DFT results

We ran r2SCAN on Mg₃Sc₂Si₃O₁₂ (No. 230) and found that its total magnetic moment per atom is 0.00 Bohr magnetons per atom. When Nb₂VO₇ (No. 5) is calculated with r²SCAN+U+rVV10 (remark: the magnetic order is undecided), the total magnetic moment per atom is 0.10 Bohr magnetons per atom.